DFT (LDA) predicts that CaCo2SiGe (I4mm) has a density of states within about 0.4 eV of the Fermi level of 0.550 states/eV per atom.
r²SCAN+rVV10 predicts that HfTaSe$_{4}$ (P$\bar{1}$) has a density of states within about 0.4 eV of the Fermi level of 0.367 states/eV per atom.